Simulation summary

V3CrRu4 (Im-3m, cubic); DFT-PBEsol; mean density of states in a window of roughly ±0.4 eV centred on EF 1.293 states/eV per atom; electron spin polarization in an energy window around EF 27.37 %; Hill shear modulus 102.0 GPa; Young's modulus E in the Hill approximation 271.4 GPa; highest zone-center phonon frequency of the computed cell 270.0 cm⁻¹; max. atomic spin moment ms 2.360 μB
CoNiInSb (P21), (001) surface, 15.3 Å film; DFT-PBEsol; surface energy per unit area 0.7 J/m²
As2PS6 (P-31m, trigonal); HSE06+D3(BJ) (remark: doubtful: it includes the strain energy of another functional's geometry); ΔE_mix vs. P-3m1 AsS2 and P-3m1 PS2 -43.45 meV per atom
(001) AgGaOS surface (P21/c, monoclinic), d_slab = 11.6 Å; hybrid DFT (HSE06); valence band maximum below the vacuum level 6.8 eV